At the vdW-DF3-opt2 level, TiCrN [P4/nmm] shows a density of states within about 0.2 eV of the Fermi level of 0.597 states/eV per atom.